First-principles data

At the DD-PBE0 on HSE06 geometries level, a vacancy on the N sublattice next to a Be-on-B substitution in BN (boron nitride) (F$\bar{4}$3m, #216) (charge -1, spin 1/2, about Cs symmetry, nucleus: B with 3 N at 1.54 to 1.57 Å, with the most spin) shows an isotropic ¹¹B hyperfine coupling a of 290 MHz, an axial ¹¹B hyperfine coupling b (A∥ = a + 2b) of 36.4 MHz, a quadrupole coupling eQVzz/h of ¹¹B of -0.91 MHz and a net spin on the atom (in its Voronoi cell) of 0.512 electrons.